Computed values

180° DW on (010) in o-ZrO2 (Pca21), with the tetragonal pattern kept and the polar layers shifted by half a cell, at +2% biaxial strain across the polar axis
functional: HSE06 on r2SCAN+rVV10 geometries
remark: not checked against measurements
wall energy: 174 mJ/m²
barrier for the whole wall to move one step (with oxygen staying in its cation tetrahedron): 5.0 mJ/m²

180° DW on (010) in o-HfO2 (Pca21), with the tetragonal pattern reversed and the polar layers in register, which is locally Pbca, strained across the polar axis by 0% along a and -1.5% along b
functional: r2SCAN+rVV10
remark: not checked against measurements
wall energy: -56.9 mJ/m²
barrier for the whole wall to move one step (with oxygen crossing the cation plane): 216.5 mJ/m²
change in polarization across the wall (with oxygen crossing the cation plane): 134.9 μC/cm²
expansion across the wall: -4 pm

180° DW on (010) in o-Hf0.964Si0.036O2 (Pca21), with the tetragonal pattern reversed and the polar layers in register, which is locally Pbca, one random arrangement of 168 sites
functional: LDA on r2SCAN+rVV10 geometries
remark: not checked against measurements; a lower form on the path isn't counted
wall energy: -33 mJ/m²

180° DW on (010) in o-Hf0.5Zr0.5O2 (Pca21), with the tetragonal pattern reversed and the polar layers shifted by half a cell, cations ordered in planes that alternate along c, at +2% biaxial strain across the polar axis
functional: LDA on r2SCAN+rVV10 geometries
remark: not checked against measurements
wall energy: 292.3 mJ/m²
barrier for the whole wall to move one step (with oxygen staying in its cation tetrahedron): 388.0 mJ/m²

180° domain wall parallel to (10-10) in ZnO (wurtzite, P6_3mc), the zigzag inversion boundary IDB*, at +4% biaxial strain across the polar axis
functional: HSE06 on r2SCAN+rVV10 geometries
remark: not checked against measurements
wall energy: 113 mJ/m²
barrier for the whole wall to move one step: 126.2 mJ/m²

head-to-tail 90° domain wall on (101) in tetragonal PbTiO3
functional: LDA on r2SCAN+rVV10 geometries
remark: not checked against measurements
wall energy: 74.3 mJ/m²

180° domain wall parallel to (10-10) in AlN (wurtzite, P6_3mc), the zigzag inversion boundary IDB*, at +3% biaxial strain across the polar axis
functional: r2SCAN+rVV10
remark: not checked against measurements
wall energy: 220.1 mJ/m²
barrier for the whole wall to move one step: 386.3 mJ/m²
field that removes the barrier for the whole wall to move at 0 K: 22 MV/cm
change in polarization across the wall: 241.7 μC/cm²

180° DW on (010) in o-Hf0.625Zr0.375O2 (Pca21), with the tetragonal pattern kept and the polar layers in register, one random arrangement of 216 sites
functional: PBEsol on r2SCAN+rVV10 geometries
remark: not checked against measurements
wall energy: 361 mJ/m²
mean barrier for the wall to move one step, held flat (with oxygen staying in its cation tetrahedron): 45 mJ/m²